DFT results

β-Ga₂O₃, point defect Sb_Ga, q = +2 defect on the Ga(oct) site, excl. free-carrier scattering, directional avg. by HSE06 (partly with r²SCAN force constants) + T-matrix and Boltzmann transport (remark: the same calculation in r2SCAN missed its lab check on dopants that give free carriers; the defect's scattering is probably a little low) → lattice thermal conductivity at 300 K (1e17 defects/cm³) 16.2 W/(m K), lattice thermal conductivity at 300 K (1e18 defects/cm³) 16.2 W/(m K), lattice thermal conductivity at 300 K (1e19 defects/cm³) 16.1 W/(m K), lattice thermal conductivity at 300 K (1e20 defects/cm³) 14.9 W/(m K), lattice thermal conductivity at 300 K (1e21 defects/cm³) 10.2 W/(m K)
anatase-type TiO₂, (100) film at -1% biaxial strain, space group Imma, the ideal anatase cell's axes by DFT-PBEsol (remark: the same calculation in r2SCAN+rVV10 missed its lab check; r2SCAN+rVV10 missed a lab check of how strain shifts anatase's soft mode) → soft-mode frequency along a 204 cm-1, soft-mode frequency along b 249 cm-1, soft-mode frequency along c 337 cm-1, soft-mode share of the ionic permittivity along a 0.86, soft-mode share of the ionic permittivity along b 0.74, soft-mode share of the ionic permittivity along c 1
freestanding ZrO₂ membrane with (011) faces and 8 cation layers, derived from the polar oIII polymorph (Pca2_1), 1 by 2 cell, polar axis c, positive face gains 1 F⁻ and negative face has as many O swapped out for F per 76 Å² cell by r²SCAN+rVV10 (remark: not checked against measurements; it may have no barrier to the lower form; only metastable) → mean bond length in cation layer 1 (counted from the polarization's positive face) 2.112 Å, mean bond length in cation layer 2 (counted from the polarization's positive face) 2.147 Å, mean bond length in cation layer 3 (counted from the polarization's positive face) 2.154 Å, mean bond length in cation layer 4 (counted from the polarization's positive face) 2.136 Å, mean bond length in cation layer 5 (counted from the polarization's positive face) 2.133 Å, mean bond length in cation layer 6 (counted from the polarization's positive face) 2.136 Å
free-standing wurtzite (P6_3mc) ZnO(0001) slab with 6 cation layers, 2 by 2 cell, the positive face taking up 2 F⁻ and the negative face the same number of H⁺ for every 36 Å² by one-shot HSE06 on r²SCAN+rVV10 orbitals and geometries (remark: not checked against measurements; sensitive to the arrangement of H; the k-mesh can miss a band edge) → ionisation energy (polarization's positive face) 7.90 eV, ionisation energy (polarization's negative face) 5.81 eV, electron affinity (polarization's positive face) 5.21 eV, electron affinity (polarization's negative face) 3.12 eV, calculated band gap (counting any surface states) 2.70 eV
gas-phase ligand-exchange reaction TiBr₄ + AlCl₃ → TiBr₃Cl + AlBrCl₂ by ωB97X-D3(BJ) → reaction entropy at 298 K and 1 bar 23.6 J/(mol K), zero-point contribution to the reaction enthalpy 0.1 kJ/mol
clean Ru(0001), dicarbonyl(cyclopentadienyl)(ethyl)ruthenium adsorbed on a full inhibitor layer of aniline (bound by aniline → C6H6N* + ½ H2; 1.9 per nm²), less one molecule per cell,, 1.57 nm² supercell, gas pressure 10 Pa by transition-state theory on rev-vdW-DF2//r²SCAN+rVV10 (remark: not checked against measurements; with estimated vibrations) → log10 of the equilibrium fractional coverage by the intact molecule, ignoring reactions (250 °C) 0.0
In–O bond cleavage in In(OH)F(H₂O)-OIn(OH)₂(H₂O) (a cluster model of In₂O₃) by F⁻ in aqueous solution, 3 additional explicit H₂O, etchant at 1 mol L⁻¹, path starting with binding of the new group at the metal center by PBE0-D3(BJ)/SMD//B3LYP-D4 (remark: this method missed its lab check; the change with temperature is unreliable; rough, as its top isn't a saddle; the metal has fewer neighbors than in many solids, so may react far more easily than its film; the metal may hold too few waters; ωB97M-V's barriers on metals are below measured ones; forms with a further bridge, which can be much lower, were left out) → log10 of the Eyring rate per bond in s⁻¹ (80 °C, 1 mol/L of etchant) 8.4
an intermediate of the gas-phase insertion TiBr4 + SiH2 → Ti(SiH2Br)Br3, singlet, with both the old and the new bonds, off the path by ωB97M-V//ωB97X-D3(BJ) (remark: not checked against measurements) → enthalpy at 298 K relative to the separated reactants -113.2 kJ/mol
hydrogen interstitial defect in a-In-Zn-O, In/Zn = 5/1 by DFT-HSE06 (remark: a learned potential made the glass; not checked against measurements) → standard deviation over sites of the lowest single-hop barrier (charge +1, the proton moves to another O) 0.29 eV
antipolar Pbca-Hf₀.₅Zr₀.₅O₂ with 6.25% of the host cations replaced by gallium and 1.56% of the oxygen sites left vacant to compensate, Hf₁₅Zr₁₅Ga₂O₆₃ SQS supercell, one configuration, matched to the polar phase's (111) plane at +1% biaxial strain, own lowest-energy orientation by DFT (LDA) (remark: not checked against measurements) → shortest edge of the pseudocubic cell 4.979 Å, middle edge of the pseudocubic cell 5.036 Å, longest edge of the pseudocubic cell 5.194 Å
atom of iodine bound to the Si termination of HfSi(210) (axes chosen so that b < c < a) by detailed balance with unit sticking on rev-vdW-DF2 (remark: this method missed its lab check on binding energies) → log10 of the desorption rate constant in s⁻¹ (200 °C) -16.9, log10 of the desorption rate constant in s⁻¹ (300 °C) -11.6, log10 of the desorption rate constant in s⁻¹ (400 °C) -7.8
amorphous SiO2 with 4.1 OH per nm², reaction O-[C5H13O2Si]* + Hf(OtBu)4 → O-Hf(OtBu)3* + [C5H13O2Si]OtBu (Hf(OtBu)4 = tetrakis(tert-butoxo)hafnium) at a full inhibitor layer of trimethoxy(propyl)silane (bound by Si(nPr)(OMe)3 + H* → SiC5H13O2* + CH4O; 2.8 per nm²), less one molecule per cell,, 1.45 nm² cell by rev-vdW-DF2//r²SCAN+rVV10 (remark: not checked against measurements; an unconfirmed saddle; one patch of a glass that a learned potential made; the slab has a lower form) → transition-state energy (relative to the separated reactants) 1.71 eV
bare Mo(110) versus 4H-SiC(0001), with one OH on each top Si atom, initial uptake of MoO2Cl2 after the inhibitor aniline (100 Pa; a layer with a one-molecule gap in each cell wherever it stays), precursor pressure of 10 Pa by transition-state theory on rev-vdW-DF2//r²SCAN+rVV10 (no better than guessing on published processes) (remark: this method missed its lab check on sticking probabilities; first steps on ideal surfaces, not a film's selectivity; this approach missed its lab check on selectivity; uptake on Mo(110) may be too high; uptake on hydroxylated SiC is rough) → log10 of the uptake rate on Mo(110) over that on hydroxylated SiC (250 °C) 9.8, log10 of the uptake rate on Mo(110) over that on hydroxylated SiC (400 °C) 9.0, log10 of the uptake rate on Mo(110) over that on hydroxylated SiC (550 °C) 8.4
reaction RuO₂* → RuO* + O* on Ru/Si-terminated CsCl-type RuSi(110) by optB88-vdW//rev-vdW-DF2 (remark: this method puts whole depositions too far uphill; the surface itself rearranges) → reaction energy (each species adsorbed separately) 1.04 eV
amorphous 4:1:1 indium-gallium-zinc oxide, O atom (bonded to 2 In and 2 Ga; 3.35 Å from the defect) at an O vacancy (charge +2; the missing O was bonded to 2 In and 2 Ga; nearest metals Ga at 2.2 Å, In at 2.3 Å, In at 2.5 Å, Ga at 2.8 Å and Zn at 3.3 Å) by HSE06 on r²SCAN geometries (remark: such values missed their lab check; a learned potential made the glass; includes a lasting rearrangement of the glass) → quadrupole coupling C_Q of ¹⁷O 3.94 MHz
clean β-Si₃N₄(101̄0) surface, Cl atom (bonded to Si of the surface; one of 2 alike) of reacted HfCl4 (split into Cl2Hf (on N and Si) and 2 × Cl (on Si)), 0.76 nm⁻² coverage by r²SCAN ΔSCF on r²SCAN+rVV10 geometries (remark: its lab check passed, but had no case like this; other products may be lower) → core-level Cl 2p3/2 binding energy (from the vacuum level of the adsorbate-free surface, calibrated to one measured line) 205.41 eV